Calculated properties

Y3Sc4N7 [Immm, No. 71], V_Y (q = 0) defect (site 2 of 2), supercell size: 28 atoms, reference: pure elements | PBEsol (remark: doubtful) | energy of formation 9.30 eV
Hf3TaAl2C2 [P3m1, No. 156], V_Hf (q = 0) defect (site 1 of 3), supercell size: 32 atoms, reference: pure elements | SevenNet-l3i5 (machine-learned potential) | energy of formation 3.90 eV
Pb4S2SeTe [P-1], neutral Pb vacancy (next to 3 S and 3 Se), 32-atom cell, from the pure elements | r²SCAN-L (remark: doubtful: it includes the strain energy of another functional's geometry) | energy of formation 2.50 eV
MgAu5As [P4/mmm, No. 123], V_Au (q = 0) defect (10-fold site), supercell size: 28 atoms, reference: pure elements | mBEEF (remark: doubtful: it includes the strain energy of another functional's geometry) | energy of formation 0.52 eV
Pt4SSe2Te5 [P3m1, No. 156], V_Pt (q = 0) defect (site 2 of 4), supercell size: 36 atoms, reference: pure elements | SevenNet-0 (machine-learned potential) (remark: doubtful: it includes the strain energy of another functional's geometry) | energy of formation 1.34 eV
Hf4NbN4 [I4/m, No. 87], Hf_Nb (q = 0) defect, supercell size: 36 atoms, reference: pure elements | HSE06 (remark: doubtful: it includes the strain energy of another functional's geometry) | energy of formation -0.30 eV
Ni5Si2 [Cccm], neutral Ni vacancy (13-fold site), 28-atom cell, Si-rich | HSE06 (remark: doubtful: it includes the strain energy of another functional's geometry) | energy of formation 0.65 eV
Y2Nb2C3 [P-1, No. 2], Y_Nb (q = 0) defect, supercell size: 35 atoms, reference: pure elements | optB88-vdW (remark: doubtful: it includes the strain energy of another functional's geometry) | energy of formation 0.92 eV
La2Rh3AlSi4 [P-4m2, No. 115], V_Rh (q = 0) defect (5-fold site), supercell size: 30 atoms, reference: pure elements | r2SCAN | energy of formation 2.34 eV
NiSiP2 [P-4m2], neutral P-on-Ni antisite, 32-atom cell, from the pure elements | r²SCAN+rVV10 | energy of formation 0.98 eV
La3Ir7Cu2 [C2/m, No. 12], Cu_La (q = 0) defect (20-fold site), supercell size: 36 atoms, reference: pure elements | r2SCAN | energy of formation 5.16 eV
BaMnO3 (barium manganite) [R3m, No. 160], V_O (q = 0) defect (site 1 of 3), supercell size: 30 atoms, reference: pure elements | optB88-vdW (remark: doubtful: it includes the strain energy of another functional's geometry) | energy of formation 3.90 eV